Compound; Symmetry; Method; Enthalpy of formation [eV per atom]
TiIr2O6; P2_1/c, No. 14; DFT-r2SCAN; -1.73